Simulation summary

| Formula | Case | Functional | Remark | Quadrupole interaction constant C_Q of the ⁷¹Ga nucleus [MHz] |
|---|---|---|---|---|
| amorphous InGaZnO4 | Ga atom (bonded to 5 O; 3.95 Å from the defect) at an O vacancy (charge +2; the missing O was bonded to 3 In and 1 Zn; nearest metals In at 2.2 Å, In at 2.4 Å, Zn at 2.5 Å, In at 2.5 Å and Zn at 3.1 Å) | HSE06 on r2SCAN geometries | such values missed their lab check; a learned potential made the glass | -16.3 |